Calculated properties

| crystal | space group | case | theory | remark | result |
|---|---|---|---|---|---|
| ordered W0.75Mo0.25O3 | I4mm, No. 107 | - | EV93 | doubtful | imaginary refractive index (589 nm) 0.595 |
| In2Al2NAs3 | Cmmm, No. 65 | - | r2SCAN meta-GGA | doubtful | imaginary refractive index (589 nm) 1.677 |
| Bi3SbSe2Te4 | Pm, No. 6 | - | BEEF-vdW | doubtful | imaginary refractive index (589 nm) 4.186 |
| ordered HfTa3Si0.5Ge1.5 | C2, No. 5 | - | r2SCAN meta-GGA | doubtful: two programs disagree under PBEsol | imaginary refractive index (589 nm) 2.721 |
| In3Al3PSb5 | Pmm2, No. 25 | - | GGA-PBEsol | doubtful | imaginary refractive index (589 nm) 5.425; refractive index at 193 nm 0.432 |
| ordered Cd0.8Zn0.2S | I-4m2, No. 119 | - | HSE06 hybrid DFT | doubtful | imaginary refractive index (589 nm) 0.001 |
| sodium tantalum vanadium sulfide Na2TaVS4 | P-62m, No. 189 | - | GGA-PBEsol | doubtful: two programs disagree under PBEsol | imaginary refractive index (589 nm) 1.990 |
| lithium cadmium nitride Li4CdN2 | C2/m, No. 12 | (0001) in-plane biaxial strain of +2.4%, no out-of-plane cell relaxation | r²SCAN+D4 | doubtful | imaginary refractive index (589 nm) 0.211 |
| cesium copper rhodium fluoride Cs2CuRhF6 | Fm-3m, No. 225 | - | r2SCAN meta-GGA | doubtful: two programs disagree under PBEsol | imaginary refractive index (589 nm) 1.252; refractive index at 193 nm 2.330; imaginary refractive index (193 nm) 0.580 |
| ordered Mg0.25Zn0.75Se0.5Te0.5 | Cmm2, No. 35 | - | HSE06 hybrid DFT | doubtful | imaginary refractive index (589 nm) 0.014 |
| intermetallic YLu2Au3 | P4/mmm, No. 123 | - | WC | doubtful | imaginary refractive index (589 nm) 2.353 |
| ordered Tl2Cd0.5Hg0.5SiTe4 | P-42m, No. 111 | - | SCAN | doubtful | imaginary refractive index (589 nm) 0.904 |